DFT results

DFT-HSE06 run on rock-salt PbSe (Fm-3m), As on Pb's site finished: nearest-neighbor As-Se distance (charge state +1) = 2.45 Å, displacement of As from the lattice site in charge state +1 = 0.46 Å